Calculated properties

| compound | system | theory | remark | Ge 3d5/2 binding energy (referenced to the vacuum level of the adsorbate-free surface, calibrated to one measured line) [eV] | Ge 3d5/2 BE shift from the substrate signal [eV] |
|---|---|---|---|---|---|
| bare Ge(100) p(2×2) surface with tilted dimers | surface Ge atom (bonded to H and 3 Ge; 0.5 Å below the adsorbate-free surface's top heavy atom) beside reacted H2Se (split into HSe (on Ge) and H (on Ge)), at a coverage of 0.78/nm² | HSE06 ΔSCF on r2SCAN+rVV10 geometries | its lab check passed, but had no case like this; a 3p hole stands in for the 3d one; other products may be lower | 34.09 | 0.26 |